compound  space group  case  theory  remark  energy of substitution [eV]
monoclinic Hf4NiGe4  #12  point defect W_{Hf} (14-fold site), 1 in 12  PET-OMAD-S (machine-learned potential)  -  2.26
trigonal Hf3Ti3C2N4  #156  point defect Zr_{Hf} (site 3 of 3), 1 in 12  MACE-MPA-0 (machine-learned potential)  -  0.38
1T-vanadium diselenide  #164  point defect La_{V}, 1 in 9  HSE06+D3(BJ)  doubtful: this method may have relaxed the cell to another structure than the given one  -1.47
monoclinic TiNb2WC2  #6  point defect N_{C} (next to 5 Nb and 1 Ti), 1 in 8  PBEsol  -  -1.76
tetragonal AgGa2Se4  #111  point defect Cu_{Ag}, 1 in 4  r²SCAN+SOC  doubtful: it includes the strain energy of another functional's geometry  -0.24
rhombohedral Pt2CuIn4  #166  point defect Ag_{Pt}, 1 in 8  r2SCAN  -  1.50
tetragonal Mg2SnSiN4  #82  point defect Sb_{Si}, under -1.5% of biaxial strain in the (001) plane, 1 in 4  r²SCAN+D3(BJ)-ATM  doubtful: it includes the strain energy of another functional's geometry  5.74
trigonal BiSb5Te9  #156  point defect Cd_{Bi}, 1 in 4  optB86b-vdW  doubtful: it includes the strain energy of another functional's geometry  0.21